Within r2SCAN+rVV10//rev-vdW-DF2, the reaction CH3CH2CH2* → CH3CHCH2* + H* on N-terminated ε-TaN(10-11) (remark: not checked against measurements) is found to have a reaction energy at infinite separation of the adsorbed species of -0.94 eV.

Within RPBE//rev-vdW-DF2, the splitting of surface-bound MoCl into adsorbed molybdenum and chlorine atoms on Mo(321) (remark: this method puts whole depositions too far uphill) is found to have a reaction energy at infinite separation of the adsorbed species of -0.13 eV.

tetragonal P42/nmc HfO<sub>2</sub> with Ba substituting 3.12% of the cation sites and charge-compensating vacancies on 1.56% of the O sites (unstressed, disorder represented by a single Hf<sub>31</sub>BaO<sub>63</sub> quasirandom cell) was studied in r2SCAN+rVV10 (remark: this method missed its lab check; the tetragonal cell is distorted, and is tetragonal only on average), where its mean static dielectric constant at fixed strain equals 34.0, its smallest eigenvalue of the static ε<sub>r</sub> tensor at zero strain change equals 26.8, its intermediate principal component of the static permittivity tensor (clamped) equals 30.7 and its highest principal static relative permittivity at constant strain equals 44.5.

Within rev-vdW-DF2, the reaction SiN(C(CH3)(NCH3))(CH3)* → Me-amd* + Si* on Ru(10-11) (Me-amd: N,N'-dimethylacetamidinate) is found to have a nitrogen-silicon distance in the activated complex (bond being broken) of 2.39 Å, a magnitude of the TS imaginary frequency with the slab atoms held fixed of 120 1/cm, a q<sub>Bader</sub>(ads) at the TS of 0.10 e and a zero-point energy correction to the forward activation energy of 0.00 eV.

nantokite (copper(I) chloride) was studied in optB88-vdW//rev-vdW-DF2 (remark: not checked against measurements; has imaginary modes), where its Δ<sub>f</sub>G at T = 200 °C, harmonic, referenced to Cu(s) + Cl<sub>2</sub>(g) at p(Cl<sub>2</sub>) = 1 bar equals -0.421 eV per atom, its Δ<sub>f</sub>G at T = 300 °C, harmonic, referenced to Cu(s) + Cl<sub>2</sub>(g) at p(Cl<sub>2</sub>) = 1 bar equals -0.394 eV per atom and its Δ<sub>f</sub>G at T = 400 °C, harmonic, referenced to Cu(s) + Cl<sub>2</sub>(g) at p(Cl<sub>2</sub>) = 1 bar equals -0.368 eV per atom.

Interstitial C next to interstitial C in C (Fd-3m) (charge +1, C2h symmetry, local vibrational mode: the 3rd highest of 5 found about its light atoms, shared by the defect's C and C) was studied in r2SCAN (remark: the defect has a further local mode, which wasn't calculated), where its angular deviation from ⟨110⟩ of the motion of the other atom of the defect's carbon pair equals 1 deg.

Within r2SCAN+rVV10, the band of the up-and-down vibration of H bonded to three W (mixed with the in-plane vibration of H bonded to three W; 2 modes per cell) at the reacting site after the step H2 → H* + H* (H2 dissociates at a bond to H) on pristine W(110) slab (1.1 nm² surface cell) (remark: not checked against measurements; the product may have lower forms) is found to have an out-of-plane IR intensity per cell of 0.0 km/mol.

Within ωB97M-V//r2SCAN+rVV10, the reaction O-H* + Hf(MeCp)2Me2 → O-Hf(MeCp)2Me* + CH4 (Hf(MeCp)2Me2 = dimethylbis(methylcyclopentadienyl)hafnium) at a full inhibitor layer of acetic acid (bound by AcOH + OH* → C2H3O2* + H2O; 6.7 per nm²), less one molecule per cell, on amorphous HfO2 with 6.7 OH per nm² (1.19 nm² cell) (remark: not checked against measurements; a surface atom is drawn up, over an unknown barrier; an unconfirmed saddle; one patch of a glass that a learned potential made) is found to have an apparent activation energy relative to the separated reactants of 0.58 eV, an activation barrier from the adsorbed state of 1.53 eV and an inhibitor-induced shift in transition-state energy (inhibited minus uninhibited surface, each at its best site) of 1.01 eV.

NH<sub>3</sub>(ad) + F(ad) → NH<sub>2</sub>(ad) + HF(ad) on RhSi(011) (MnP prototype, Si termination, b < a < c) was studied in r2SCAN+rVV10//rev-vdW-DF2 (remark: the same calculation in rev-vdW-DF2 missed its lab check; the saddle is mainly another motion than the bond's breaking; the top lies below the separated reactants or products), where its energy barrier measured from the isolated adsorbed reactants equals 1.53 eV.

an O vacancy occupied by two H in amorphous In-Ga-Zn oxide with In:Ga:Zn = 5:1:6 was studied in r2SCAN (remark: a learned potential made the glass; not checked against measurements), where its standard deviation over vacancy sites of the energy change per H on trapping H from H<sub>2</sub> gas, charge 0 for the empty and 0 for the filled vacancy, Fermi level at the conduction band minimum (CBM) equals 0.18 eV and its standard deviation over vacancy sites of the energy change per H on trapping H from H<sub>2</sub> gas, charge +2 for the empty and 0 for the filled vacancy, Fermi level at the conduction band minimum (CBM) equals 0.14 eV.

polar orthorhombic (Pca21) Hf0.5Zr0.5O2 with La on 6.25% of the cation sites and compensating vacancies on 1.56% of the O sites ((001) film at -1% biaxial strain, one quasi-random Hf15Zr15La2O63 cell, single domain, axis 1 the long one and 3 along the polarization as counted from fluorite) was studied in r2SCAN (remark: not checked against measurements), where its C<sub>11</sub> equals 376 GPa, its C<sub>22</sub> equals 367 GPa, its C<sub>33</sub> equals 383 GPa, its C<sub>23</sub> equals 132 GPa, its C<sub>13</sub> equals 119 GPa and its C<sub>12</sub> equals 153 GPa.

BCl<sub>3</sub>(ads) on dehydrated amorphous SiO<sub>2</sub>, 1.4 free OH per 100 Å², strained Si exposed (coverage 0.69 per nm², reacted: split into BCl2 (on O) and Cl (on Si), 1 B-Cl bond opened) was studied in RPBE-D3//r2SCAN+rVV10 (remark: the same calculation in r2SCAN+rVV10 missed its lab check; one small patch, and a learned potential made the glass; the surface is metastable, as it has a lower form; other products may be lower), where its reactive adsorption energy relative to the gas-phase molecule (negative = exothermic) equals -3.14 eV.

Within HSE06 on r2SCAN geometries, an O atom (bonded to 2 In, 1 Ga and 1 Zn at 1.85 to 2.42 Å) in a-In–Ga–Zn–O with cation ratio In:Ga:Zn = 2:2:1 (undefected host, quenched structure no. 7) (remark: such values missed their lab check; a learned potential made the glass; the sign means little, as η is near 1) is found to have a ¹⁷O C_Q of -2.40 MHz.

Within optB88-vdW//rev-vdW-DF2, the reaction Ir(Me-amd)(CO)2* → Ir(Me-amd)(CO)* + CO* on Al/Ir-terminated IrAl(110) (Me-amd: N,N'-dimethylacetamidinate) (remark: this method puts whole depositions too far uphill) is found to have a reaction energy at infinite separation of the adsorbed species of -0.71 eV.

Within PW6B95-D3(BJ)//ωB97X-D3(BJ), the gas-phase silylation Mo((CH3)3CN)2(N(CH3)2)2 + Si2H6 → Mo((CH3)3CN)2(N(CH3)2)(SiH3) + SiH3N(CH3)2 (remark: not checked against measurements) is found to have a heat of reaction ΔH at 298 K of -20.8 kJ mol⁻¹.

the reaction Al(C2H5)2(dmap)* → Al(C2H5)(dmap)* + C2H5* on Al/Ni-terminated NiAl(110) (dmap: 1-dimethylamino-2-propoxide) was studied in harmonic transition-state theory on rev-vdW-DF2 (remark: this method missed its lab check on barriers), where its log10 of the forward rate constant in s⁻¹ at 200 °C equals 9.3, its log10 of the forward rate constant in s⁻¹ at 300 °C equals 9.9, its log10 of the forward rate constant in s⁻¹ at 400 °C equals 10.3, its log10 k<sub>b</sub> (s⁻¹ per site, unit coverages) at 300 °C equals 9.1 and its log10 of the reactive sticking coefficient at 300 °C equals 0.0.